Computed values

the (110) ordered Sn0.5Ge0.5O2 surface (space group I41md) (9.2 Å slab) was studied in r2SCAN+D3(BJ), where its γ_surf equals 1.4 J/m2. Within DFT (PBEsol), neutral Ga on the Fe site (Ga_Fe) in GaNiFe2 (space group P4/mmm) (32 atoms per supercell, pure elements as reference) is found to have an energy of formation of -0.2 eV. A Mo atom occupying a Ta lattice site (Mo_Ta) in Pd9Ta2Mg (space group P4/mmm) (site fraction 1/8) was studied in BEEF-vdW, where its density of states within about 0.4 eV of the Fermi energy equals 0.345 states/eV per atom, its spin polarization ratio near the Fermi energy equals 23.01 % and its highest spin magnetic moment among all atomic sites equals 1.585 μ_B. NpOS (space group P4/nmm) was studied in r2SCAN meta-GGA (remark: doubtful: it includes the strain energy of another functional's geometry), where its heat of formation equals -2.8 eV per atom. Within DFT (PBEsol), the (110) In2NAs surface (space group Pmc21) (10.1 Å slab) is found to have a valence band maximum below the vacuum level of 5.1 eV. Within DFT (PBEsol), a neutral Ag vacancy defect (Vac_Ag) in AgCo4Nb (space group F-43m) (24-atom simulation cell) is found to have a density of states within about 0.4 eV of the Fermi energy of 1.321 states/eV per atom, a spin polarization ratio near the Fermi energy of -47.47 %, a net spin magnetic moment per cell of 13.12 μ_B and a highest spin magnetic moment among all atomic sites of 1.088 μ_B. Within PET-OMAD-S (machine-learned potential), the (010) Ca2Sr3Ba4 surface (space group C2/m) (6.7 Å slab) is found to have a γ_surf of 0.3 J/m2. Within PET-OMat-S (machine-learned potential), Ca4Ag3AuPb8 (space group I-42m) is found to have an average volume per atom of 27 A^3/atom. The (001) surface of Hf2TiN2 (space group C2/m) (22.5 Å film) was studied in WC, where its electron work function equals 2.3 eV. The (010) surface of Pb3SeTe2 (space group Pmmn) (6.4 Å film) was studied in rSCAN, where its electron affinity χ equals 3.2 eV. Within HSE12s+SOC, the (100) ordered In0.8Al0.2P0.4Sb0.6 surface (space group C2) (4.9 Å slab) (remark: doubtful: the gap is so narrow that the bands may be crossed or inverted) is found to have a calculated Eg^dir of 0.160 eV. Ag6Pt5 (space group C2/m) was studied in HSE06 hybrid DFT, where its density of states within about 0.4 eV of the Fermi energy equals 0.364 states/eV per atom.